* GeSi$_{2}$N$_{4}$ [P2$_{1}$/m], (010) face, 4.4 Å film: HSE06@PBE computed band gap 1.9 eV
* Pb$_{5}$SnS$_{4}$Se$_{2}$ [P2/m], neutral Se vacancy (V$_{Se}$) (site 1 of 2), 24-atom cell: hybrid DFT (HSE06) computed energy separation between the highest filled and lowest empty states 0.000 eV
* Fe$_{3}$Pt, (111)-cut slab, about 8 Å thick: DFT (PBEsol) magnetic moment per atom 2.1 Bohr magnetons per atom
* In$_{4}$NAs$_{3}$ [R3m], (11$\bar{2}$0) face, 6.1 Å film: PET-OMAD-S (machine-learned potential) E$_{surf}$ 0.5 J m⁻²